We ran DFT (r2SCAN) on Y2Mo2Si2C (C2/m) and found that its average interband contribution to Im(ε) in the 800–2500 nm range is 29.